First-principles data

Calculations on nickel tetrachloroaluminate in C2/c, no. 15 with r2SCAN+U+rVV10 yield an elastic modulus c46 of -3.9 GPa.

Calculations on hafnium oxide in Pbca, no. 61 with DFT-r2SCAN yield an elastic modulus c44 of 80.2 GPa, an elastic modulus c55 of 144 GPa and an elastic modulus c66 of 110 GPa.

With DFT-r2SCAN, we obtain for CuNiSbS3 in P212121, no. 19 an elastic modulus c11 of 65.6 GPa, an elastic modulus c12 of 38.6 GPa, an elastic modulus c13 of 40.6 GPa, an elastic modulus c22 of 108 GPa, an elastic modulus c23 of 39.9 GPa and an elastic modulus c33 of 97.3 GPa.

Calculations on TiCoAs in Pnma, no. 62 with DFT-r2SCAN yield an elastic modulus c11 of 303 GPa, an elastic modulus c12 of 131 GPa, an elastic modulus c13 of 122 GPa, an elastic modulus c22 of 308 GPa, an elastic modulus c23 of 146 GPa and an elastic modulus c33 of 344 GPa.

Calculations on La2NiRh3Si4 in P-4m2, no. 115 with DFT-r2SCAN yield an elastic modulus c11 of 206 GPa, an elastic modulus c12 of 100 GPa, an elastic modulus c13 of 121 GPa, an elastic modulus c33 of 189 GPa, an elastic modulus c44 of 66.0 GPa and an elastic modulus c66 of 1.6 GPa.

With r2SCAN+U+rVV10, we obtain for chromium tetrafluoride in P21/c, no. 14 an elastic modulus c46 of -24.8 GPa.

With r2SCAN+U, we obtain for Ba3CoRu2O9 in Cmcm, no. 63 an elastic modulus c11 of 201 GPa, an elastic modulus c12 of 80.8 GPa, an elastic modulus c13 of 70.0 GPa, an elastic modulus c22 of 208 GPa, an elastic modulus c23 of 69.3 GPa and an elastic modulus c33 of 220 GPa.

With DFT-r2SCAN, we obtain for ScWMn4 in F-43m, no. 216 an elastic modulus c11 of 182 GPa, an elastic modulus c12 of 48.7 GPa and an elastic modulus c44 of 78.8 GPa.

Calculations on NbSbO5 in C2/c, no. 15 with DFT-r2SCAN yield an elastic modulus c44 of 60.2 GPa, an elastic modulus c55 of 163 GPa, an elastic modulus c66 of 66.3 GPa, an elastic modulus c15 of 165 GPa, an elastic modulus c25 of -42.0 GPa and an elastic modulus c35 of -8.5 GPa.

With DFT-r2SCAN, we obtain for CuAlTeS in I212121, no. 24 an elastic modulus c44 of 41.8 GPa, an elastic modulus c55 of 40.1 GPa and an elastic modulus c66 of 43.4 GPa.

Calculations on CoPt6Cu in P4/mmm with DFT-r2SCAN yield an elastic modulus c11 of 328 GPa, an elastic modulus c12 of 203 GPa, an elastic modulus c13 of 202 GPa, an elastic modulus c33 of 328 GPa, an elastic modulus c44 of 108 GPa and an elastic modulus c66 of 111 GPa.

Calculations on Nb3AlC in Cmcm, no. 63 with DFT-r2SCAN yield an elastic modulus c11 of 305 GPa, an elastic modulus c12 of 173 GPa, an elastic modulus c13 of 142 GPa, an elastic modulus c22 of 275 GPa, an elastic modulus c23 of 106 GPa and an elastic modulus c33 of 374 GPa.

With r2SCAN+U, we obtain for MgCrSF5 in P-1, no. 2 an elastic modulus c45 of 0.1 GPa, an elastic modulus c46 of -0.8 GPa and an elastic modulus c56 of 8.2 GPa.

With DFT-r2SCAN, we obtain for La5Ni4 in C2/m, no. 12 an elastic modulus c44 of 11.3 GPa, an elastic modulus c55 of 19.1 GPa, an elastic modulus c66 of 14.3 GPa, an elastic modulus c15 of -0.1 GPa, an elastic modulus c25 of -0.3 GPa and an elastic modulus c35 of -3.8 GPa.

Calculations on Ca6Cu16N in Im-3m, no. 229 with DFT-r2SCAN yield an elastic modulus c11 of 130 GPa, an elastic modulus c12 of 67.6 GPa and an elastic modulus c44 of 45.0 GPa.

With DFT-r2SCAN, we obtain for VMnRu2 in P4/mmm, no. 123 an elastic modulus c11 of 406 GPa, an elastic modulus c12 of 123 GPa, an elastic modulus c13 of 185 GPa, an elastic modulus c33 of 358 GPa, an elastic modulus c44 of 149 GPa and an elastic modulus c66 of 106 GPa.

Calculations on NaScP2S6 in Fdd2, no. 43 with DFT-r2SCAN yield an elastic modulus c44 of 14.5 GPa, an elastic modulus c55 of 5.0 GPa and an elastic modulus c66 of 12.4 GPa.

With DFT-r2SCAN, we obtain for Mg3PdSn in Pmma, no. 51 an elastic modulus c11 of 102 GPa, an elastic modulus c12 of 25.1 GPa, an elastic modulus c13 of 36.8 GPa, an elastic modulus c22 of 142 GPa, an elastic modulus c23 of 38.2 GPa and an elastic modulus c33 of 83.5 GPa.

Calculations on CdAl4As4Se in R3m, no. 160 with DFT-r2SCAN yield an elastic modulus c11 of 126 GPa, an elastic modulus c12 of 43.9 GPa, an elastic modulus c13 of 37.9 GPa, an elastic modulus c33 of 143 GPa, an elastic modulus c44 of 30.9 GPa and an elastic modulus c14 of -10.7 GPa.

Calculations on K2Fe2(SO4)3 in P212121, no. 19 with r2SCAN+U yield an elastic modulus c11 of 94.9 GPa, an elastic modulus c12 of 27.2 GPa, an elastic modulus c13 of 31.5 GPa, an elastic modulus c22 of 97.7 GPa, an elastic modulus c23 of 37.2 GPa and an elastic modulus c33 of 70.5 GPa.

Calculations on Cu4GeP10 in R3m, no. 160 with DFT-r2SCAN yield an elastic modulus c11 of 141 GPa, an elastic modulus c12 of 22.4 GPa, an elastic modulus c13 of 7.4 GPa, an elastic modulus c33 of 152 GPa, an elastic modulus c44 of 49.4 GPa and an elastic modulus c14 of 15.9 GPa.

With DFT-r2SCAN, we obtain for HfNiRhAu in Pmmm, no. 47 an elastic modulus c44 of 112 GPa, an elastic modulus c55 of 126 GPa and an elastic modulus c66 of 108 GPa.

With DFT-r2SCAN, we obtain for Sr4Au3Al in Pmm2, no. 25 an elastic modulus c44 of 20.0 GPa, an elastic modulus c55 of 17.7 GPa and an elastic modulus c66 of 20.9 GPa.

Calculations on Y4MgSe7 in Cm, no. 8 with r2SCAN+rVV10 yield an elastic modulus c44 of 26.0 GPa, an elastic modulus c55 of 26.0 GPa, an elastic modulus c66 of 44.0 GPa, an elastic modulus c15 of -2.9 GPa, an elastic modulus c25 of 2.2 GPa and an elastic modulus c35 of -4.0 GPa.

With r2SCAN+rVV10, we obtain for MgCrO4·5H2O in P-1, no. 2 an elastic modulus c45 of -2.3 GPa, an elastic modulus c46 of -3.9 GPa and an elastic modulus c56 of 0.1 GPa.

Calculations on PbTi2O5 in Pmmn, no. 59 with DFT-r2SCAN yield an elastic modulus c44 of 32.9 GPa, an elastic modulus c55 of 34.0 GPa and an elastic modulus c66 of 91.9 GPa.

Calculations on NiCuZn6 in I4/mmm, no. 139 with DFT-r2SCAN yield an elastic modulus c11 of 214 GPa, an elastic modulus c12 of 28.5 GPa, an elastic modulus c13 of 113 GPa, an elastic modulus c33 of 124 GPa, an elastic modulus c44 of 85.4 GPa and an elastic modulus c66 of 8.1 GPa.

With r2SCAN+rVV10, we obtain for Mg4Te3Se in P-4m2 an elastic modulus c11 of 64.5 GPa, an elastic modulus c12 of 24.4 GPa, an elastic modulus c13 of 35.9 GPa, an elastic modulus c33 of 49.7 GPa, an elastic modulus c44 of 19.7 GPa and an elastic modulus c66 of 8.9 GPa.

Calculations on Mn3PdO8 in R-3m, no. 166 with r2SCAN+U+rVV10 yield an elastic modulus c11 of 350 GPa, an elastic modulus c12 of 74.2 GPa, an elastic modulus c13 of 26.3 GPa, an elastic modulus c33 of 50.2 GPa, an elastic modulus c44 of 14.9 GPa and an elastic modulus c14 of 3.6 GPa.

With DFT-r2SCAN, we obtain for Sc5PS4 in Immm, no. 71 an elastic modulus c44 of 44.1 GPa, an elastic modulus c55 of 104 GPa and an elastic modulus c66 of 44.7 GPa.

With DFT-r2SCAN, we obtain for Mo5Sb4 in I4/m, no. 87 an elastic modulus c16 of 21.8 GPa.

Calculations on Ca2MgPt2In3 in Cm, no. 8 with DFT-r2SCAN yield an elastic modulus c44 of 56.3 GPa, an elastic modulus c55 of 30.3 GPa, an elastic modulus c66 of 30.3 GPa, an elastic modulus c15 of 0.4 GPa, an elastic modulus c25 of 1.9 GPa and an elastic modulus c35 of 1.7 GPa.